First-principles data

## In2Al6AsPSb6 (Cm)
PBEsol results
formation energy referenced to the Pm phases of InAl3AsSb3 and InAl3PSb3: 0.126 meV/atom